the reaction Pt(CH2CHCH2)2* → Pt(CH2CHCH2)(CH2CHCH)* + H* on Pt(111)
functional: r2SCAN+rVV10//rev-vdW-DF2
remark: the same calculation in rev-vdW-DF2 missed its lab check
activation barrier from the adsorbed reactant: 0.79 eV
energy of the transition state relative to the gas-phase reactant: -3.05 eV

the reaction CH3NC(CH3)(O)NCH3* → CH3NC(CH3)O* + CH3N* on Cu(111)
functional: rev-vdW-DF2
remark: this method missed its lab check
activation barrier from the adsorbed reactant: 0.32 eV

the reaction Ru(Me-amd)2(CO)2* → Ru(CH3NC(CH3)NCH2)(Me-amd)(CO)2* + H* on Al-terminated RuAl(100) precovered with 1.9 CH3CH(CH2)CH3 per nm², 1.61 nm² cell, Me-amd: N,N'-dimethylacetamidinate
functional: RPBE//rev-vdW-DF2
remark: the reactant is unbound in this method, so this means little
activation barrier from the adsorbed reactant: 1.25 eV

the reaction Si2H6* → SiH3SiH2* + H* on Si-terminated Mo3Si(110) precovered with 3.7 N(CH3)2 per nm², 1.35 nm² cell
functional: rev-vdW-DF2
remark: this method missed its lab check on clean surfaces' barriers; the layer rearranges into a higher form than its reference, and a lower one may exist; an adsorbate has partly split; an adsorbed state may be short-lived; the saddle has no imaginary mode on a rigid slab; the search may have missed a lower arrangement of the layer
activation barrier from the adsorbed reactant: 0.19 eV

step in which adsorbed cyclo[CH2CH2CH2CHCH] gives up H to the Si/Ti-terminated TiSi2(131) surface of the C54 phase (axes a < b < c), leaving cyclo[CH2CH2CHCHCH]*
functional: r2SCAN+rVV10//rev-vdW-DF2
remark: the same calculation in rev-vdW-DF2 missed its lab check
activation barrier from the adsorbed reactant: 0.67 eV
energy of the transition state relative to the gas-phase reactant: -0.73 eV

SiHBr2* → SiHBr* + Br* on the Si-terminated Mo5Si3(110) surface
functional: optB88-vdW//rev-vdW-DF2
remark: the same calculation in rev-vdW-DF2 missed its lab check
activation barrier from the adsorbed reactant: 0.81 eV

reaction Rh(acac)3* → Rh(CH3C(O)CHC(CH2)O)(acac)2* + H* on Rh(111) precovered with 15.9 Zn per nm², 1.57 nm² cell, acac: acetylacetonate
functional: RPBE//rev-vdW-DF2
remark: the reactant is unbound in this method, so this means little
activation barrier from the adsorbed reactant: 3.26 eV

surface step Zr(C2H4)Cl3* → ZrCl3* + C2H4* on Al-terminated ZrAl3(110) with the D0₂₃ structure
functional: r2SCAN+rVV10//rev-vdW-DF2
remark: the same calculation in rev-vdW-DF2 missed its lab check
activation barrier from the adsorbed reactant: 1.24 eV

the reaction SiH3N(CH3)2* → SiH2N(CH3)2* + H* on Si-terminated TaSi2(10-12) precovered with 7.9 Br per nm², 1.53 nm² cell
functional: rev-vdW-DF2
remark: this method missed its lab check on clean surfaces' barriers; the surface itself rearranges; an adsorbed state may be short-lived; it may split as it lands; the layer has a lower arrangement that the search missed; the layer rearranges into a higher form than its reference, and a lower one may exist; may include a further rebuilding of the surface
activation barrier from the adsorbed reactant: 1.27 eV

reaction Cu(CF3C(O)CC(CF3)O)(hfac)* → Cu(hfac)* + CF3C(O)CC(CF3)O* on Al/Cu-terminated η2-CuAl(001) (axes b < c < a), hfac: hexafluoroacetylacetonate
functional: optB88-vdW//rev-vdW-DF2
remark: the same calculation in rev-vdW-DF2 missed its lab check; only an estimate, as no saddle converged
activation barrier from the adsorbed reactant: 0.64 eV

reaction Ni(dmap)2* → Ni(dmap)* + dmap* on Ni/Si-terminated NiSi(111) precovered with 2.6 Si per nm², 1.54 nm² cell, dmap: 1-dimethylamino-2-propoxide
functional: RPBE//rev-vdW-DF2
remark: the path may rise further; only an estimate, as no saddle converged
activation barrier from the adsorbed reactant: 0.55 eV
energy of the transition state relative to the gas-phase reactant: 0.25 eV

the reaction SiH3F* → SiH2F* + H* on Si-terminated HfSi(210) (axes b < c < a)
functional: rev-vdW-DF2
remark: this method missed its lab check
activation barrier from the adsorbed reactant: 0.28 eV
energy of the transition state relative to the gas-phase reactant: -1.13 eV

H2O* → OH* + H* on Mo(110) precovered with 2.9 (CH3)3CN/nm², 1.75 nm² cell
functional: rev-vdW-DF2
remark: this method missed its lab check on clean surfaces' barriers
activation barrier from the adsorbed reactant: 0.31 eV
reverse activation barrier from the separately adsorbed products: 1.90 eV

reaction H2* → 2 H* on Ni-terminated δ-Ni2Si(100) (axes b < a < c) precovered with 11.5 H per nm², 1.05 nm² cell
functional: optB88-vdW//rev-vdW-DF2
remark: the same calculation in rev-vdW-DF2 missed its lab check on clean surfaces' barriers
activation barrier from the adsorbed reactant: 0.58 eV
reverse activation barrier from the separately adsorbed products: 0.09 eV
energy of the transition state relative to the gas-phase reactant: 0.41 eV
energy of the transition state less that on the clean surface, both relative to the gas: 0.44 eV

H2O* → OH* + H* on Ru(0001) with 1.3 2,4-dimethylpentadienyl ligands per nm² preadsorbed, 1.59 nm² cell, dmpd: 2,4-dimethylpentadienyl
functional: r2SCAN+rVV10//rev-vdW-DF2
remark: the same calculation in rev-vdW-DF2 missed its lab check on clean surfaces' barriers
activation barrier from the adsorbed reactant: 0.67 eV
reverse activation barrier from the separately adsorbed products: 1.16 eV

reaction AlH(CH3)2* → AlH(CH3)* + CH3* on Al/Ni-terminated NiAl(110) precovered with 3.0 (EtCp) per nm², 1.64 nm² cell
functional: r2SCAN+rVV10//rev-vdW-DF2
remark: the same calculation in rev-vdW-DF2 missed its lab check on clean surfaces' barriers; the saddle has no imaginary mode on a rigid slab
activation barrier from the adsorbed reactant: 0.48 eV

the reaction IrH(PF3)4* → IrH(PF3)3* + PF3* on Si-terminated IrSi(011) (axes b < a < c)
functional: rev-vdW-DF2
remark: this method missed its lab check
activation barrier from the adsorbed reactant: 0.24 eV
energy of the transition state relative to the gas-phase reactant: -0.70 eV

cleavage of Si2Cl6* into SiCl2SiCl3* + Cl* on a CoSi2(111) slab terminated by Si and pre-covered by 3.6 CO per nm², 1.12 nm² cell
functional: optB88-vdW//rev-vdW-DF2
remark: the same calculation in rev-vdW-DF2 missed its lab check on clean surfaces' barriers
activation barrier from the adsorbed reactant: 1.29 eV
energy of the transition state relative to the gas-phase reactant: 0.46 eV
energy of the transition state less that on the clean surface, both relative to the gas: 0.17 eV

NH2NH* → NH2* + NH* on Ir(100)
functional: rev-vdW-DF2
remark: this method missed its lab check
activation barrier from the adsorbed reactant: 0.36 eV

reaction Hf(N(CH3)2)(NH3)(Cp)* → Hf(HN(CH3)2)(NH2)(Cp)* on Hf/N-terminated HfN(100)
functional: rev-vdW-DF2
remark: this method missed its lab check; only an estimate, as no saddle converged
activation barrier from the adsorbed reactant: 1.31 eV

reaction ScCp3* → Sc(cyclo[CCHCHCHCH])Cp2* + H* on Al/Sc-terminated Al3Sc(111) precovered with 15.3 Al per nm², 2.03 nm² cell
functional: RPBE//rev-vdW-DF2
remark: the surface itself rearranges; the barrier may be too high, as the path starts above the reactants' lowest state; a lower path, on which other bonds change too, may exist; the barrier may be too low, as DFT didn't follow the whole path
activation barrier from the adsorbed reactant: 1.26 eV

reaction Sc(cyclo[CCHCHCHCH])* → Sc* + cyclo[CCHCHCHCH]* on Sc/Si-terminated ScSi(010) (axes c < a < b)
functional: optB88-vdW//rev-vdW-DF2
remark: the same calculation in rev-vdW-DF2 missed its lab check; the saddle has no imaginary mode on a rigid slab; DFT didn't follow the whole path
activation barrier from the adsorbed reactant: 1.67 eV

elementary step CH3CCH3* → CH3CCH2* + H* on the Al/Cu-terminated θ-CuAl2(101) surface
functional: optB88-vdW//rev-vdW-DF2
remark: the same calculation in rev-vdW-DF2 missed its lab check
activation barrier from the adsorbed reactant: 1.03 eV

bond scission step AlI3* → AlI2* + I* on the Al/Co-terminated (110) facet of CoAl decorated with Al adatoms at 14.3 nm⁻², 0.91 nm² cell
functional: r2SCAN+rVV10//rev-vdW-DF2
remark: the same calculation in rev-vdW-DF2 missed its lab check on clean surfaces' barriers; the slab's lower magnetic state isn't used
activation barrier from the adsorbed reactant: 0.11 eV
energy of the transition state relative to the gas-phase reactant: -2.63 eV
energy of the transition state less that on the clean surface, both relative to the gas: 1.08 eV